Simulation summary

PmCl2F (R3m) by r2SCAN+rVV10 shifted to the HSE06 gap => n_⊥c (λ = 589 nm) 1.83, c-axis refractive index at 589 nm 1.77
RbTl2MoBr6 (P2_1/c, no. 14) by r2SCAN+U+rVV10 => Rb-site V_zz 3.10 ×10²¹ V/m², EFG asymmetry (Rb) 0.57, absolute value of the nuclear quadrupole coupling constant of rubidium 10.0 MHz, highest zero-field quadrupole resonance frequency of the Rb nuclei 5.27 MHz, Tl-site V_zz 4.96 ×10²¹ V/m², EFG asymmetry (Tl) 0.41
MgZn7O8 (Cm, no. 8) by GW (G0W0 from r2SCAN) => spectral weight of the quasiparticle peak at the VBM 0.76, CBM quasiparticle weight Z 0.82
SrMgCuGa2 (Imm2, no. 44) by DFT-r2SCAN => perceptual lightness L* 81, CIE a* -4, CIE b* 2, chroma C* 4